Simulation summary

With r²SCAN with HSE06 band edges, we obtain for sulfur on the zinc site (S_{Zn}) in S₄Sc₂Zn thiospinel (remark: further charges may be stable) an emission width at 300 K (electron capture at charge +1) of 0.43 eV.